First-principles data

[DFT (r2SCAN)] KEr₄Ge₄ (space group Pnma), (001) face: WF = 2.39 eV
[DFT (r2SCAN)] Ti₆IrAu (space group Pm-3), (111) face: WF = 3.49 eV